First-principles data

1. O4 Tc1 Ti1 (space group C2/m): r2SCAN+U energy of formation -2.5 eV per atom
2. Mg3IrO5 (space group C2/m), no spin: r2SCAN energy of formation -2.2 eV per atom
3. Ba2 Ga1 Se3 (space group P21/c): r2SCAN energy of formation -1.8 eV per atom
4. BaNiInO4 (space group P21): r2SCAN+U energy of formation -1.7 eV per atom
5. Dy1 N2 Zr3 (space group P63/mmc): r2SCAN energy of formation -1.2 eV per atom
6. ZnTi2GeS6 (space group Cm): r2SCAN energy of formation -1.1 eV per atom
7. Pb2 S1 (space group P4/nmm): r2SCAN+rVV10 energy of formation -0.4 eV per atom
8. Mn2AlO2F3 (space group P-1): r2SCAN+U energy of formation -2.9 eV per atom
9. F1 Nb1 O1 (space group P4/mmm): r2SCAN energy of formation -2.8 eV per atom
10. Mn1 S6 Si1 W1 (space group P3m1): r2SCAN+rVV10 energy of formation -0.8 eV per atom
11. ilmenite-type ZnGeO3 (space group R-3): r2SCAN energy of formation -1.8 eV per atom
12. Cu2Pd3Se4 (space group P21/c): r2SCAN energy of formation -0.3 eV per atom
13. ZnAl2TaS6 (space group P2/c): r2SCAN+rVV10 energy of formation -1.2 eV per atom
14. Cu2 Fe1 O7 Sc3 (space group R3m): HSE06 energy of formation -2.6 eV per atom
15. Be3 Si3 Ti1 Zr2 (space group P63/mcm): r2SCAN energy of formation -0.7 eV per atom
16. Cu2 O4 Zr1 (space group P-1): r2SCAN energy of formation -1.8 eV per atom
17. In5 Sr1 V3 (space group P6/mmm): r2SCAN energy of formation -0.1 eV per atom
18. H1 Ni1 Pd5 Tl2 (space group P4/mmm): PBEsol energy of formation -0.2 eV per atom
19. Au1 In1 Mg1 S2 (space group C2/m): r2SCAN+rVV10 energy of formation -0.9 eV per atom
20. Al2 Si2 Sn1 (space group Amm2): r2SCAN energy of formation 0.1 eV per atom
21. Cu2 Mn1 (space group I4/mmm): r2SCAN energy of formation 0.0 eV per atom
22. O5 Sc2 Sn1 (space group Pbcn): r2SCAN+rVV10 energy of formation -3.1 eV per atom
23. K2Ba3Nb2Re2O13 (space group Cmcm): r2SCAN energy of formation -2.6 eV per atom
24. Ag1 Sb1 Te3 (space group R-3m): r2SCAN+rVV10 energy of formation -0.1 eV per atom
25. Ag1 Ga2 O6 Zr1 (space group Pc): r2SCAN energy of formation -2.1 eV per atom
26. ZnNi2ZrO5 (space group Cm): r2SCAN+U energy of formation -2.1 eV per atom
27. C1 Mo1 Ta1 (space group P4/nmm): r2SCAN energy of formation -0.5 eV per atom
28. NaVO(AsO4) (space group P21/c): r2SCAN+U energy of formation -2.1 eV per atom
29. barium manganese fluoride (space group Cmc21): r2SCAN+U energy of formation -3.6 eV per atom
30. Ag3 Bi2 Rb3 (space group R-3m): r2SCAN energy of formation -0.3 eV per atom
31. Mo1 O4 P1 (space group P-1): r2SCAN+U energy of formation -2.3 eV per atom
32. Co1 O4 Sn1 (space group P21/c): r2SCAN+U+rVV10 energy of formation -1.3 eV per atom